First-principles data

Within PET-OMAD-S (machine-learned potential), ordered Hf₁.₅Zr₀.₅TaN₃ (space group C2) (ε = +2.4% along [001], all other strain components zero) is found to have an E(ε) − E(0) of 8.083 meV/atom and a uniaxial stress (tension positive) of 9.502 GPa. A two-dimensional crystal of SbVTe₄ (uniaxial strain of +3% in the sheet plane, transverse to the shortest primitive vector, no Poisson relaxation) was studied in DFT (PBE) (remark: doubtful), where its E(ε) − E(0) equals 6.505 meV/atom. Within PET-OMat-S (machine-learned potential), L12 Ni₃Mn (space group Pm3̄m) ((111)-plane biaxial strain: +0.5%) is found to have an E(ε) − E(0) of 0.671 meV/atom and a mean in-plane stress (negative in compression) of 1.896 GPa. rock-salt SnSe (space group Fm3̄m) ((110) in-plane biaxial strain of +2.4%, no out-of-plane cell relaxation) was studied in DFT-LDA, where its E(ε) − E(0) equals 11.10 meV/atom and its mean in-plane stress (negative in compression) equals 3.088 GPa. Within SevenNet-0 (machine-learned potential), ordered PbHf₀.₅Ti₀.₅O₃ (space group Fm3̄m) (-2.4% uniaxial strain parallel to [110]) is found to have an E(ε) − E(0) of 4.211 meV/atom and a uniaxial stress (tension positive) of -4.409 GPa. CuAl2-type NiZr₂ ((001) in-plane biaxial strain of +3%, no out-of-plane cell relaxation) was studied in EAM (force field), where its E(ε) − E(0) equals 24.50 meV/atom and its mean in-plane stress (negative in compression) equals 6.765 GPa. ordered Sn₀.₂₅Ge₀.₂₅Si₀.₅O₂ (space group Imm2) (+1% uniaxial strain parallel to [010]) was studied in PET-MAD-S 1.6 (machine-learned potential), where its E(ε) − E(0) equals 1.237 meV/atom and its uniaxial stress (tension positive) equals 4.218 GPa. Within PET-OMat-S (machine-learned potential), kieserite-type H₂CoSeO₅ ((001) in-plane biaxial strain of -3%, no out-of-plane cell relaxation) is found to have an E(ε) − E(0) of 9.747 meV/atom and a mean in-plane stress (negative in compression) of -4.955 GPa.